DFT results

| Compound | System | Functional | Remark | Result |
|---|---|---|---|---|
| bare C54-TiSi2(001) | reaction MoO2Cl2 → MoOCl2* + O* at a full inhibitor layer of ethanol (bound by EtOH → C2H5O* + H*; 5.1 per nm²), 1.57 nm² cell, gas at 10 Pa | transition-state theory on optB88-vdW//r2SCAN+rVV10 | not checked against measurements; from a constrained structure, not a true saddle; the inhibitors move aside, over an unknown barrier; the product can fall back, so it assumes a further step that takes 1 s; the slab has a lower form; the top may be a constrained point on the way into the layer; with estimated vibrations | log10 of the net rate per site in s⁻¹, ignoring competing reactions (250 °C) 0.4; log10 of the net rate per site in s⁻¹, ignoring competing reactions (400 °C) -2.5; log10 of the net rate per site in s⁻¹, ignoring competing reactions (550 °C) -4.5 |
| tetragonal (P42/nmc) ZrO2 with Ba on 6.25% of the cation sites and compensating vacancies on 3.12% of the O sites | clamped to the polar phase's (111) plane at 0% biaxial strain, in its own lowest orientation, one quasi-random Zr30Ba2O62 cell | DFT (LDA) | the same calculation in r2SCAN+rVV10 missed its lab check; the tetragonal cell is distorted, and is tetragonal only on average | mean static permittivity (at fixed strain) 34.2; static permittivity normal to the film (at fixed strain, with its fourfold axis at about 55° to the film's normal) 28.5; lowest principal static permittivity (at fixed strain) 25.3; middle principal static permittivity (at fixed strain) 31.2; highest principal static permittivity (at fixed strain) 46.0 |
| HBr attack on a GaCl2(H2O)-AsH2 cluster representing GaAs with Ga–As bond rupture in aqueous medium | 3 additional explicit water molecules, 1 M preassociated etchant, incoming ligand binds to the metal first | ωB97M-V/SMD//B3LYP-D4 | this method missed its lab check; includes the metal's uptake of water; the metal may hold too few waters | electronic energy of the reactant complex relative to the separated reactants -45.3 kJ/mol; electronic energy of the first transition state relative to the separated reactants (H transfer) 2.0 kJ/mol; electronic energy of the first intermediate relative to the separated reactants (with the bond whole and no new group other than water on the metal) -35.6 kJ/mol; electronic energy of the second transition state relative to the separated reactants (Ga-Br forms) -16.2 kJ/mol; electronic energy of the second intermediate relative to the separated reactants (with the bond whole and a new group other than water on the metal) -39.0 kJ/mol; electronic energy of the third transition state relative to the separated reactants (Ga-As breaks) -41.2 kJ/mol |
| bare β-Si3N4(0001) | C atom (bonded to 3 H and N; one of 8 alike) of intact adsorbed Hf(NMe2)4, coverage 0.67 per nm² | r2SCAN ΔSCF on r2SCAN+rVV10 geometries | not checked against measurements; the surface is metastable, as it has a lower form; partly dissociated, with a bond stretched by over 18% | core-level C 1s binding-energy shift (relative to C bonded to 3 H and N in gaseous Hf(NMe2)4) 0.37 eV; initial-state part of the C 1s shift (relative to C bonded to 3 H and N in gaseous Hf(NMe2)4) 1.37 eV; final-state (screening) part of the C 1s shift (relative to C bonded to 3 H and N in gaseous Hf(NMe2)4) -1.00 eV |
| a shorted capacitor of polar (Pca21) Hf0.5Zr0.5O2 (111) between Ru(0001) electrodes | 6 cation planes thick, ordered alloy, hcp Ru strained to fit the film, abrupt single-domain model, polarization counted from cubic fluorite, with Nb in place of all the outermost cations and 1/2 O added for each outermost cation at its top interface, polarized toward the top interface | r2SCAN+rVV10 | not checked against measurements; the film became distorted at an interface | shift of the top interface's electron barrier from the stoichiometric interface's -0.24 eV |
| monoclinic HfO2 | sodium-for-hafnium substitution, total spin moment of 3 μB in the +2 charge state and 2 μB in the +1 charge state | DFT-HSE06 | the spin is unsure; the same atoms are lower as another defect; the host also self-traps holes; such barriers missed their lab check, and real ones can be far lower | classical capture barrier from the configuration-coordinate curves (hole capture at charge +1) 0.14 eV |
| AlH2Cl* → AlHCl* + H* on the Al-terminated Al3Ti(110) surface | - | rev-vdW-DF2 | this method puts whole depositions too far uphill | reaction energy (each species adsorbed separately) 0.04 eV |
| bare (111) face of platinum | MoCl5 adsorbed on a full inhibitor layer of bis(dimethylamino)dimethylsilane (bound by SiMe2(NMe2)2 → SiC6H17N2* + ½ H2; 1.2 per nm²), less one molecule per cell,, 10 Pa gas pressure, 1.67 nm² cell | transition-state theory on optB88-vdW//r2SCAN+rVV10 | not checked against measurements; its electronic state is in doubt; with estimated vibrations | log10 of the equilibrium fractional coverage by the intact molecule, ignoring reactions (400 °C) 0.0 |
| O-site N in amorphous In-Ga mixed oxide ([In]:[Ga] = 2:1) | Fermi level at Ec, μ referenced to ½E[N2] and ½E[O2] | DFT-HSE06 | a learned potential made the glass; not checked against measurements, and a related check on crystals missed | standard deviation over sites of the formation energy (charge +1) 0.55 eV; standard deviation over sites of the formation energy (charge -1) 0.24 eV |
| amorphous InGaZnO4 | Ga atom (neighbours O at 1.81, 1.84, 1.85 and 1.90 Å; nearest metal Zn at 3.05 Å; 3.14 Å from the defect) at interstitial H (charge 0; as H on metal; nearest metals Zn at 1.7 Å, In at 2.2 Å, Ga at 2.7 Å, Ga at 3.1 Å and Ga at 3.2 Å) | LAK on r2SCAN geometries | a learned potential made the glass; the structure isn't a minimum in HSE06; the isotropic part lacks core polarization; this form is never the stable one in HSE06 | isotropic ⁶⁹Ga hyperfine coupling -39.5 MHz; principal ⁶⁹Ga hyperfine value (smallest in size) -37.8 MHz; principal ⁶⁹Ga hyperfine value (middle in size) -40.2 MHz; principal ⁶⁹Ga hyperfine value (largest in size) -40.6 MHz |
| adsorbate-free Mo (110) facet | N atom (in C2H5N; bonded to 2 C, and to 2 Mo of the surface) of the adsorbed product of the step NMe2* → MeN=CH2* + H* (earlier: NMe2 is adsorbed alone), adsorbate coverage of 0.89 per nm² | PBEsol ΔSCF on r2SCAN+rVV10 geometries | its lab check passed, but had no case like this; the product may have lower forms | core-level N 1s binding energy (from the Fermi level, calibrated to one measured line) 398.62 eV |
| amorphous oxide of In and Zn in the atomic ratio 1:3 | Zn atom (bonded to 4 O; 2.92 Å from the defect) at an O vacancy (charge 0; the missing O was bonded to 2 In and 2 Zn; nearest metals Zn at 1.6 Å, Zn at 1.8 Å, In at 1.9 Å, In at 2.8 Å and Zn at 2.9 Å) | HSE06 on r2SCAN geometries | such values missed their lab check; a learned potential made the glass | quadrupole coupling C_Q of ⁶⁷Zn 35.3 MHz |